formula & symmetry & system & method & remark & result \\
\hline
fluorite-type PtSn2 & - & Nb_{Sn} center, 1 out of 16 & optB88-vdW & doubtful & substitution energy E_sub -0.05 eV \\
LaPdGa2Si & C2 & Ni substituting for Si, 1 in 5 & PET-OMat-S (machine-learned potential) & - & substitution energy E_sub 0.44 eV \\
Li9BiSb2 & Immm, orthorhombic & (001)-oriented surface, slab thickness = 13.9 Å & TASK & - & CBM depth below vacuum 1.53 eV \\
Nb3Mo13 & Pm-3m, cubic & neutral V_{Mo} center (site 4 of 4), Mo-rich environment, 32 atoms per supercell & LDA & doubtful: it includes the strain energy of another functional's geometry & ΔE_f 3.75 eV \\